Calculated properties

## Sr2Cu(SeO3)3 [P-1]
Boltzmann equation in r²SCAN+U results
share of the lattice thermal conductivity that is tunnelling between modes at 300 K by the Boltzmann equation in r2SCAN+U: 24.71 %
mean width of the phonons, as a share of their frequency, in r2SCAN+U at 300 K: 3.4 %